{"compound": "monoclinic ordered Zr0.4Ti0.6N", "space_group": "C2/m", "method": "PBEsol", "formation energy [eV/atom]": -1.90}
{"compound": "tetragonal CuGdAs2", "space_group": "P4/nmm", "method": "MACE-MPA-0 (machine-learned potential)", "formation energy [eV/atom]": -0.83}
{"compound": "scheelite-type BaMoO4", "space_group": "I41/a", "method": "r2SCAN", "remark": "doubtful: it includes the strain energy of another functional's geometry", "formation energy [eV/atom]": -2.78, "observed": "formation enthalpy = -373.8 kcal/mol (298 K)"}
{"compound": "clinocervantite (antimony(III,V) oxide)", "method": "MACE-MPA-0 (machine-learned potential)", "formation energy [eV/atom]": -1.55, "observed": "Sb2O4 (orthorhombic, Pna21): formation enthalpy = -214 kcal/mol (298 K)"}
{"compound": "Ba2SrPbSn4O12", "space_group": "I4/mmm", "method": "PBE", "formation energy [eV/atom]": -1.92}
{"compound": "cubic RePbBaNaO6", "space_group": "F-43m", "method": "LAK", "formation energy [eV/atom]": -2.12}
{"compound": "BiY3O4Cl4", "system": "atomically thin sheet", "method": "MACE-MPA-0 (machine-learned potential)", "formation energy [eV/atom]": -2.75}
{"compound": "orthorhombic Li2SiO3 (lithium metasilicate)", "space_group": "Cmc21", "method": "PBEsol", "formation energy [eV/atom]": -2.62, "observed": "formation enthalpy = -1648.1 kJ/mol (298 K)"}
{"compound": "monoclinic PbSn5C2Ge4", "space_group": "C2", "method": "PBEsol", "formation energy [eV/atom]": 0.52}
{"compound": "orthorhombic ZrYB4", "space_group": "Immm", "method": "PBE", "formation energy [eV/atom]": -0.78}
{"compound": "rhombohedral ordered In0.5Al0.5P0.5Sb0.125As0.375", "space_group": "R3m", "method": "PET-MAD-S 1.6 (machine-learned potential)", "formation energy [eV/atom]": -0.46}
{"compound": "tetragonal Ti4ZrHf2N7", "space_group": "I4mm", "method": "PBE", "remark": "doubtful: it includes the strain energy of another functional's geometry", "formation energy [eV/atom]": -1.90}